First-principles data

With mBEEF, we obtain for a 2D slab of Ga3In3SSe5 (Cm, #8) (2-layer stack) (remark: doubtful) an electron affinity of 4.34 eV.
Calculations on L12 Ir3Ti (111) (Pm-3m, #221) (8.9 Å thick layer) with PET-MAD-S 1.6 (machine-learned potential) yield a surface energy of 2.74 J/m².